DFT results

Al₅GaN₅As (space group P1) (-1.2% biaxial strain in the (001) plane) was studied in r²SCAN+D3(BJ)-ATM, where its mh* (harmonic average over directions) equals 0.771 m₀, its strain energy Es equals 3.369 meV per atom and its avg. in-plane stress (+ = tension) equals -3.768 GPa.
Within SCAN+rVV10, HfZrPtS6 (space group Cm) is found to have a calculated bandgap energy of 1.41 eV.
C₂N₄O₄Se₃ (space group C2/c) was studied in HSE06+D3, where its electron effective mass equals 2.34 m₀.
Within r²SCAN, SrMg₂Cd₂ (space group I4/mmm) (remark: without LO-TO splitting) is found to have a highest Γ-point phonon frequency of 219 cm-1.
ordered CsCaAs₀.₅Sb₀.₅ (space group P4mm) was studied in SCAN+rVV10, where its electron effective mass equals 0.50 m₀.
Hf₄VRuN₄ (space group Cm) was studied in MACE-MPA-0 (machine-learned potential) (remark: without LO-TO splitting), where its highest Γ-point phonon frequency equals 509 cm-1.
W4Se3Te5 (space group Cm) was studied in r²SCAN+rVV10, where its electron effective mass equals 0.50 m₀.
C₁₄H₂₀MnN₂S₁₀ (space group P1̄) was studied in r²SCAN+D3(BJ), where its net magnetic moment μ equals 0.11 μB/atom.